DFT results

HSE06 gives Au substituting for Cu in CaCu2O3 [Pmmn] (1 in 16) (remark: doubtful: the cells may differ in a second way, such as a distortion that only some of them made, so their differences needn't come from the stated change) an energy of substitution of 0.41 eV.
GGA-PBEsol predicts that Sb at the Si position in tetragonal niobium nickel silicide (NbNi₉Si₂) [P4/mmm] (on 1 of 8 sublattice sites) has an energy of substitution of 1.68 eV.
vdW-DF2 gives Ga substituting for Si in MgSnSi2O7 [C2] (1 in 6) (remark: doubtful: it includes the strain energy of another functional's geometry) an energy of substitution of 4.99 eV.
r²SCAN predicts that Hf at the Ca position in tetragonal Ca-Zn-In compound CaZnIn₅ [P4/mmm] (on 1 of 4 sublattice sites) has an energy of substitution of 1.64 eV.
MACE-MPA-0 (machine-learned potential) gives Co at the Ir position in tetragonal calcium iridium silicide (Ca₃Ir₄Si₄) [I4̄2m] (on 1 of 12 sublattice sites) an energy of substitution of 0.76 eV.
PET-OMat-S (machine-learned potential) gives Pt at the Ni position in cubic nickel zinc germanide (Ni₂Zn₃Ge) [Fd3̄m] (on 1 of 8 sublattice sites) an energy of substitution of -0.18 eV.
HSE06 gives Ge substituting for Mg in MgC2 [P42/mnm] (1 in 16) an energy of substitution of 4.39 eV.
r²SCAN gives Ga at the Zn position (4-fold site) in monoclinic La-Zn-In compound LaZn₃In [C2/m] (on 1 of 18 sublattice sites) an energy of substitution of -0.44 eV.
r²SCAN gives Sb substituting for Cd in CdSe [Fm-3m] (1 in 16) an energy of substitution of 0.76 eV.
GGA-PBEsol predicts that Ta substituting for Ti in a sheet of TiPtSe4 (1 in 6) has an energy of substitution of 1.23 eV.
GGA-PBEsol gives Rb at the K position in rhombohedral KTe₃O₆F [R3̄] (on 1 of 4 sublattice sites) an energy of substitution of 0.04 eV.
HSE06 gives P substituting for O in SrCu2O2 [I41/amd] (1 in 20) an energy of substitution of 3.94 eV.
rev-vdW-DF2 predicts that As at the Te position (site 1 of 4) in trigonal titanium molybdenum telluride (TiMoTe₄) [P3̄m1] (on 1 of 24 sublattice sites) has an energy of substitution of 0.74 eV.
r²SCAN gives Cu at the Au position in tetragonal Pd-Au-Zn compound Pd₃AuZn₄ [P4/mmm] (on 1 of 4 sublattice sites) an energy of substitution of 0.31 eV.
HSE06 gives O at the C position in niobium gallium carbide MAX phase [P6₃/mmc] (on 1 of 8 sublattice sites) an energy of substitution of -0.71 eV.
HSE06 gives As at the Se position (site 3 of 4) in orthorhombic titanium molybdenum selenide (TiMo₃Se₈) [Pmm2] (on 1 of 16 sublattice sites) (remark: doubtful: it includes the strain energy of another functional's geometry) an energy of substitution of 1.68 eV.